Calculated properties

compound  functional  average DOS within approximately ±0.4 eV of the Fermi level [states/eV per atom]
hcp Os  SCAN  0.552